Simulation summary

- 4H-carborundum, boron–magnesium complex (B<sub>C</sub>–Mg<sub>Si</sub>), on the quasi-cubic site of C and the quasi-cubic site of Si, net spin 1 μB at charge +2 and 2 μB at charge +1: HISS (remark: it has rearranged away from the named sites; one charge is never the lowest (negative U); the same atoms are lower as another defect; such values missed their lab check) emission linewidth at 0 K for electron capture by the +2 charge state 0.39 eV, emission bandwidth at 0 K for hole capture by a center of charge +1 0.35 eV
- ferroelectric orthorhombic hafnium(IV) oxide, strontium on the hafnium site (Sr<sub>Hf</sub>), net spin 2 μB at charge +2 and 1 μB at charge +1, in a metastable form at charge +1: HISS (remark: the same atoms are lower as another defect; such values missed their lab check) emission linewidth at 0 K for electron capture by the +2 charge state 0.53 eV